Computed values

KSbSe₂ (P2/c, #13), Bi_Se (site 2 of 2), 1/16 substitution | B3LYP | calculated gap between the highest occupied and lowest unoccupied levels 1.354 eV | cell spin magnetic moment 1 μ_B | maximum atom-resolved spin moment 0.526 μ_B
ordered Cd₀.₅Hg₀.₅Se₀.₅Te₀.₅ (P3m1, #156), (11-20) surface plane, 6.8 Å thick layer | r2SCAN | ionization energy 5.7 eV
AlGa₂BN₄ (Amm2, #38) | PET-MAD-S 1.6+D3(BJ) (machine-learned potential) (remark: doubtful: the cell is unstable against strain in DFT) | θ_D^el 566.5 K
tungsten titanium oxide (WTiO₄) (I-4m2, #119), (100) surface plane, 3.9 Å thick layer | r2SCAN | N(E) within ~0.2 eV of E_F 0.469 states/eV per atom
ordered In₀.₅Al₀.₅N (I-42d, #122), (110) surface plane, 8.3 Å thick layer | HSE06@PBE | calculated E_g (direct) 2.097 eV [measured: In0.5Al0.5N (alloy, wurtzite, P63mc): optical gap = 2.56 eV (film, sputtered on sapphire, degenerate n-type 10^20-10^21 cm-3, Burstein-Moss shifted)]
tetragonal barium tetrafluorostannate, 2D sheet, 2-layer slab | PBE+D3(BJ) | average nearest-neighbor distance ⟨d_NN⟩ 2.345 Å | thickness between the outermost atoms 19.14 Å | average interlayer distance d 10.86 Å
CoCuAl intermetallic (F-43m, #216), (110) surface plane, 9.7 Å thick layer | LDA | N(E) within ~0.2 eV of E_F 0.821 states/eV per atom | maximum atom-resolved spin moment 0.548 μ_B
tantalum diselenide (P6₃/mmc, #194), 2D sheet, 2-layer slab | PBE+D3(BJ) | average nearest-neighbor distance ⟨d_NN⟩ 2.597 Å | thickness between the outermost atoms 9.732 Å | average interlayer distance d 6.361 Å